Band-to-band tunnelling model with HSE06 gap and PBE momentum matrix elements gives a 2H-C layer 20 µm thick doped at 4×10¹⁵ cm⁻³ (remark: an upper limit) a log10 of the tunneling current density at breakdown of -20 A/cm².

Band-to-band tunnelling model with HSE06 gap and PBE momentum matrix elements predicts that a 12-µm-thick zinc-blende BP drift layer with a doping concentration of 2×10¹⁵ cm⁻³ (remark: an upper limit) has a log10 of the tunneling current density at breakdown of -20 A/cm².